Simulation summary

compound; case; theory; remark; 0 K dissociation energy [eV]
gas-phase reaction CHF2CHF⁻ (weakly bound complex) → CHF2CF⁻ + H; parent molecule: 1,2,2-trifluoroethyl radical; ωB97M-V//ωB97X-D3(BJ); not checked against measurements; 4.41
reaction RhCl2⁺(g) → RhCl(g) + Cl⁺(g); -; ωB97M-V//ωB97X-D3(BJ); "not checked against measurements; a ground state's spin is unsure"; 5.71
gas-phase dissociation ZrCl3(NMe2)⁻ → ZrCl2(NMe2)⁻ + Cl; -; ωB97M-V//ωB97X-D3(BJ); not checked against measurements; 5.26
gas-phase dissociation In(vinyl)3⁻ → In(vinyl)2⁻ + C2H3; -; ωB97M-V//ωB97X-D3(BJ); not checked against measurements; 2.06